Simulation summary

the Ga$_{0.8}$La$_{0.2}$O$_{1.5}$–GaN interface was studied in dielectric-dependent PBE0 (remark: a learned potential made the glass), where its calculated insulator band gap equals 5.054 eV.
Within dielectric-dependent PBE0, the B$_{0.6}$Mg$_{0.4}$O$_{1.3}$–4H-SiC interface (remark: a learned potential made the glass) is found to have a calculated insulator band gap of 8.371 eV.
the Sc$_{0.7}$Be$_{0.3}$O$_{0.82}$N$_{0.35}$–GaN interface was studied in dielectric-dependent PBE0 (remark: a learned potential made the glass), where its calculated insulator band gap equals 4.368 eV.
the Si$_{0.9}$Ga$_{0.1}$O$_{1.42}$N$_{0.35}$–Ga$_{2}$AsSb interface was studied in dielectric-dependent PBE0 (remark: a learned potential made the glass; this method failed its lab check), where its calculated insulator band gap equals 7.387 eV.